First-principles data

| compound | symmetry | method | magnetization M [Bohr magnetons per atom] |
|---|---|---|---|
| K₃PuO₄ | Cmmm, no. 65 | DFT-r2SCAN | 0.00 |
| LiMoBr₆ | C2/m, no. 12 | r2SCAN+U+rVV10 | 0.12 |
| MnFe₂I₆Br₂ | P-3, no. 147 | r2SCAN+U+rVV10 | 0.00 |
| Ti₃VAl₂ | P-3m1, no. 164 | DFT-r2SCAN | 0.00 |